RPBE run on CeThSi4 (cerium thorium silicide) (#119), (112) slab finished: RPBE ΔE_ads(*N) = -1.04 eV
RPBE run on Hg-Pb compound HgPb26 (#225), (111) slab finished: RPBE ΔE_ads(*N) = 2.05 eV
RPBE run on (010) Ge3 O2 Sr7 surface (#65) finished: RPBE ΔE_ads(*N) = -0.05 eV
RPBE run on U-Co-Sn compound UCoSn (#189), (11-21) slab finished: RPBE ΔE_ads(*N) = -1.93 eV
RPBE run on (10-10) C1 Hf2 Si1 surface (#194) finished: RPBE ΔE_ads(*N) = -1.53 eV
RPBE run on Mn-Fe compound Mn2Fe3 (#15), (20-1) slab finished: RPBE ΔE_ads(*N) = -1.10 eV
RPBE run on ZrNbC2 (zirconium niobium carbide) (#166), (10-14) slab finished: RPBE ΔE_ads(*N) = 0.19 eV
RPBE run on YNi4P2 (P42/mnm) (remark: −0.09 eV on another face) finished: RPBE ΔE_ads(*N) = 0.31 eV